* Ti$_4$Ga$_2$CN in P-3m1, no. 164, substitutional vanadium impurity at the Ti site (next to 3 C), substituted fraction x = 1/16: SevenNet-0 (machine-learned potential) substitution energy 0.6 eV